Within r2SCAN on HSE06 geometries, Y on Al's site next to interstitial O in alpha-Al2O3 (R-3c) (charge +2, spin 1, about C1 symmetry, nucleus: O with 1 O at 1.38 Å, 1 Al at 1.81 Å and 1 Y at 2.37 Å, part of the defect, 3.97 Å from the atom with the most spin) is found to have a ¹⁷O quadrupole coupling constant of -17.2 MHz and an integrated spin magnetization in the atom's Voronoi volume of 0.288 electrons.

Within HSE06 on r2SCAN geometries, an O atom (bonded to 2 Ga and 2 Zn at 1.85 to 2.15 Å) (the higher in coupling of 2 such) in amorphous gallium-zinc oxide (1:1 Ga:Zn) (pristine structure from quench run 3) (remark: such values missed their lab check; a learned potential made the glass) is found to have a C_Q (e²qQ/h) of ¹⁷O of 2.41 MHz.

the aqueous equilibrium [Sn(OH)6]²⁻ + C6H6O2 ⇌ [Sn(C6H4O2)(OH)4]²⁻ + 2 H2O (ligand, in any protonation state: catecholate) was studied in LC-ωPBE-D3(BJ)/SMD//B3LYP-D4 with no outer waters (remark: not checked against measurements, and ωB97M-V/SMD's mean absolute error on binding constants is 9.3 log units), where its log K value for the reaction at 25 °C equals 11.6.

Within ωB97M-V/SMD//B3LYP-D4, the second transition state in the aqueous cleavage of the Si-Si bond of SiF-Si at a corner of a ten-atom cage cut from silicon and capped with H, as on a (111) face (a cluster model of silicon) by HF with H3O⁺ (3 further explicit waters, etchant at 1 mol/L, its parts already together, associative path; at this point: Si-Si breaks and H transfer) is found to have a Wiberg bond index of the Si–Si bond to the leaving group of 0.09, a charge of the central Si in Knizia's intrinsic atomic orbital scheme of 1.12 e and a q_IAO(leaving Si) of -0.29 e.

Within DD-PBE0 on HSE06 geometries, C on N's site next to Mg on B's site in BN (F-43m) (charge +1, spin 1/2, about C1 symmetry, nucleus: N with 4 B at 1.55 to 1.58 Å, 2.39 Å from the atom with the most spin) (remark: probably depends on the cell's size) is found to have an a_iso(¹⁴N) of 4.20 MHz, a dipolar hyperfine coupling T of ¹⁴N (A∥ = A_iso + 2T) of 3.66 MHz, a ¹⁴N NQCC of 0.46 MHz and an integrated spin magnetization in the atom's Voronoi volume of 0.057 electrons.

The etch step (*Ge)2(*GeBr)GeBr + MeOH(g) → (*Ge)2(*GeBr)Ge(OCH3) + HBr(g) (MeOH replacing Br) on Ge(100)-(2×1), with one Br on each dimer atom (1.28 nm² cell) was studied in rev-vdW-DF2//r2SCAN+rVV10 (remark: r2SCAN+rVV10 missed its lab check on barriers; the saddle may be that of another motion), where its forward barrier from the adsorbed state equals 0.98 eV, its transition-state energy relative to the separated reactants equals 0.78 eV, its E(TS) − E(adsorbed products) equals 0.36 eV and its overall activation energy (maximum energy rise from any state to any later state, desorption included) equals 0.98 eV.

Within HISS, V_O near the interfaces of an Al2O3/SiO2 bilayer on Si(001) (interface no. 4, lower (001) face of Si/amorphous SiO2, 0.9 Å from the interface into the SiO2, site coordinated by 2 Si) (remark: one site in one model; shallow levels aren't counted) is found to have an equilibrium charge state for any Fermi level position in the Si gap of 0.00 e.

Within r2SCAN+rVV10, one He atom in amorphous TiSi2O6 (at one cell's bottleneck, in a ring of 3 Ti, 3 Si and 6 O atoms, centred 2.24 Å from the nearest atom of the undisturbed glass, closest contact He to O 2.38 Å, at the transition state) (remark: a learned potential made the glass) is found to have a rigid-host harmonic ω_max of the guest of 410 cm-1 and a 2nd highest harmonic normal-mode frequency of the gas species with the glass network fixed of 380 cm-1.

Within ωB97X-D3(BJ), the transition state of the gas-phase ligand exchange Si(OCH3)4 + SiH3N(CH3)2 → Si(N(CH3)2)(OCH3)3 + SiH3OCH3 (S = 0 pathway, step 2 of 2) is found to have a r_Si–O (bond cleaved in the reaction) of 1.90 Å, a MBO(Si–O) for the bond broken during the reaction of 0.63, a r_Si–N (bond cleaved in the reaction) of 1.93 Å, a MBO(Si–N) for the bond broken during the reaction of 0.69, a r(Si–N) for the bond made in the reaction of 1.86 Å and a Si-N Mayer bond order (bond formed by the reaction) of 0.77.

Within rev-vdW-DF2, the transition state for diffusion of N into the stepped Ir(211) surface (end states: most stable surface site and most stable subsurface site down to 2.15 Å, moving atom: the most weakly adsorbed of 7 N per cell (9.6 nm⁻²), others remain adsorbed) is found to have a maximum host-atom displacement induced by all N atoms in the cell of 1.42 Å and an elastic energy stored in the cell's host lattice by all its nitrogen atoms of 4.28 eV.

the gas-phase protolysis WO2Cl2 + HBr → WO2BrCl + HCl was studied in PW6B95-D3(BJ)//ωB97X-D3(BJ) (remark: the same calculation in ωB97M-V missed its lab check on transition metals' reaction enthalpies), where its H(products) − H(reactants) at 298 K equals -3.1 kJ/mol.

the gas-phase reaction of Pt(PF3)3 with CH3CH2I giving the oxidative-addition product Pt(C2H5)I(PF3)3 was studied in transition-state theory with Eckart tunneling on r2SCAN-D4//ωB97X-D3(BJ) (remark: the same calculation in ωB97M-V missed its lab check on rates; may be far slower at low pressure; backside and radical paths weren't searched), where its log10(k∞/cm³ molecule⁻¹ s⁻¹) at 100 °C equals -27.8, its log10(k∞/cm³ molecule⁻¹ s⁻¹) at 200 °C equals -25.1, its log10(k∞/cm³ molecule⁻¹ s⁻¹) at 300 °C equals -23.4 and its log10(k∞/cm³ molecule⁻¹ s⁻¹) at 400 °C equals -22.2.